Simulation summary

compound & symmetry & system & method & remark & result \\
\hline
diamond cubic Si & Fd-3m & As on Si's site next to interstitial N, charge +1, spin 1/2, about C1 symmetry & PBEsol on HSE06 geometries & this charge is never the stable one & net unpaired spin on all arsenic atoms combined 0.01 electrons; net unpaired spin on all nitrogen atoms combined 0.01 electrons; net unpaired spin on all silicon atoms combined 0.98 electrons \\
zinc-blende GaAs & F-43m & interstitial N, charge 0, spin 1/2, about C2v symmetry & r²SCAN on HSE06 geometries & - & net unpaired spin on all arsenic atoms combined 0.83 electrons; net unpaired spin on all gallium atoms combined 0.10 electrons; net unpaired spin on all nitrogen atoms combined 0.07 electrons \\
monoclinic hafnia & - & As dopant on a Hf site, defect charge 0, electron spin 1/2, point symmetry ~C1 & DD-PBE0 on HSE06 geometries & this charge is never the stable one & net unpaired spin on all arsenic atoms combined 0.34 electrons; net unpaired spin on all hafnium atoms combined 0.02 electrons; net unpaired spin on all oxygen atoms combined 0.65 electrons \\
4H-silicon carbide & - & interstitial N neighboring an As dopant on a Si site, polytype 4H, quasicubic (k) site of the Si sublattice, defect charge +1, total spin 1/2, local symmetry ≈ C1 & PBEsol on HSE06 geometries & - & net unpaired spin on all arsenic atoms combined 0.01 electrons; net unpaired spin on all carbon atoms combined 0.79 electrons; net unpaired spin on all nitrogen atoms combined 0.09 electrons; net unpaired spin on all silicon atoms combined 0.12 electrons \\
alpha-quartz silicon dioxide & P3$_2$21 & F dopant on an O site neighboring an As dopant on a Si site, defect charge +1, electron spin 1/2, point symmetry ~C1 & PBEsol on HSE06 geometries & this charge is never the stable one & net unpaired spin on all arsenic atoms combined 0.36 electrons; net unpaired spin on all fluorine atoms combined 0.00 electrons; net unpaired spin on all oxygen atoms combined 0.63 electrons; net unpaired spin on all silicon atoms combined 0.01 electrons \\